Calculated properties

Crystal, Symmetry, Case, Method, Remark, Result, observed
Ti2Sn2MoSe10, -, sheet, HSE06, doubtful: this k-mesh is coarse for a metal, E_vac − EF 5.67 eV, -
Rb2Te, Fm-3m, -, PET-OMat-S (machine-learned potential), -, Voigt–Reuss–Hill shear modulus 5.58 GPa; VRH Young's modulus 14.45 GPa; c11 20.28 GPa; c12 7.37 GPa; c44 5.07 GPa; Poisson's ratio (Voigt–Reuss–Hill average) 0.294, -
Cd4HgTe5, Imm2, -, r²SCAN, -, volume 35.3 A^3/atom, -
ReWS2Se2, -, two-dimensional (2D) nanosheet, PW91, doubtful, ionization potential (IP) 4.19 eV, -
hexagonal WO3, P6/mmm, -, PBE, -, bulk modulus 178 GPa, WO3 (P21/c): bulk modulus = 27 GPa
BiAs, "P63/mmc, #194", -, PBEsol, -, bulk modulus 66 GPa, -
AlFeLa2O6, "P4/mmm, #123", -, vdW-DF-cx, -, magnetization M 0.12 μB per atom, -
MgSiO3, R3c, -, PBE0@PBE, -, computed Eg^dir 7.799 eV, "MgSiO3 (enstatite, Pbca): band gap = 8.8 eV (300 K, normal-incidence specular reflectance)"
Ti2ZrHfO8, "Pmmm, #47", -, PBE, -, computed bandgap energy 1.87 eV, -
BaNi2Bi2O, P4/mmm, -, PBE, doubtful, volume 21.4 A^3/atom, -
AlB2N3, "Cm, #8", -1.2% biaxial strain in the (001) plane, rev-vdW-DF2, -, distance from Al to its farthest first-shell neighbor 1.951 angstrom; perpendicular strain ε⊥ along the (001) normal 1.367 %, -
MgCu2SiO4, "P-3m1, #164", -, MACE-MPA-0 (machine-learned potential), -, E_f -1.52 eV/atom, -